Computed values

compound; space group; theory; bulk modulus B [GPa]
cubic Cu3 S4 Sb1; No. 215; PET-OMAD-S (machine-learned potential); 77
Nb2V2GeSi; P4mm; DFT-HSE06; 208
rhombohedral Al4 As4 Cd1 S1; No. 160; PET-MAD-S 1.6 (machine-learned potential); 66
orthorhombic Ge5 Pb1; No. 44; SevenNet-0 (machine-learned potential); 44